Simulation summary

At the r²SCAN+D3(BJ)-ATM level, Al_Pt in Sr2CaPt6PdB2 (space group C2/m) (1 out of 18) (remark: doubtful: it includes the strain energy of another functional's geometry) shows a substitution energy of 0.79 eV. According to BLYP, Bi_Si in NiSi (nickel monosilicide) (space group Pmmn) (1 out of 16) (remark: doubtful: it includes the strain energy of another functional's geometry) has a substitution energy of 3.08 eV. According to OFR2, Be_N in Ag3NO3Se (space group R3c) (1 out of 4) (remark: doubtful: it includes the strain energy of another functional's geometry) has a substitution energy of 0.39 eV. According to r²SCAN+SOC, Sb_Ta in TaPd2 (space group Immm) (1 out of 9) (remark: doubtful: it includes the strain energy of another functional's geometry) has a substitution energy of 0.79 eV. At the SCAN+rVV10 level, Ni substituting for Hg in zinc-blende HgSe (space group F-43m) (1 in 16) (remark: doubtful: it includes the strain energy of another functional's geometry) shows a substitution energy of 0.39 eV. At the PET-OMAD-S (machine-learned potential) level, Se_S (site 1 of 4) in ZrTaMo2S8 (space group P-6m2) (1 out of 32) (remark: doubtful: it includes the strain energy of another functional's geometry) shows a substitution energy of 0.54 eV. According to r²SCAN+rVV10, Sb substituting for Te (8-fold site) in Tl4PbTe3 (space group I4/mcm) (1 in 12) (remark: doubtful: it includes the strain energy of another functional's geometry) has a substitution energy of 1.33 eV. According to PBEsol, As_Nb (8-fold site) in hexagonal pentaniobium trisilicide (1 out of 20) has a substitution energy of 2.19 eV.